compound	case	method	remark	activation energy for reaction out of the adsorbed state from the Arrhenius equation at 250 °C [eV]	common logarithm of the forward reaction rate coefficient (per second, from the adsorbed state) at 250 °C	log10 of the rate constant of the reverse reaction in s⁻¹ at 250 °C	log10 of the probability of reaction per gas-surface collision at 250 °C
a-SiO2 with a surface OH coverage of 4.1 per nm²	reaction C4H10O3P* + H2O → BuPO3H2 + OH* at a full inhibitor layer of butylphosphonic acid (bound by BuPO3H2 + OH* → PC4H10O3* + H2O; 3.4 per nm²), 1.45 nm² cell, gas at 10 Pa	transition-state theory on rev-vdW-DF2//r²SCAN+rVV10	r2SCAN+rVV10 missed its lab check on layers' densities and losses; one patch of a glass that a learned potential made; the saddle covers only part of the step; the slab has a lower form; the top comes before the co-reactant splits	1.44	-1.1	3.2	-9.8